monoclinic CoIr7Sc4 (#12), +1.6% strain applied along the [001] axis; MACE-MPA-0 (machine-learned potential); volume: 16.5 Å³/atom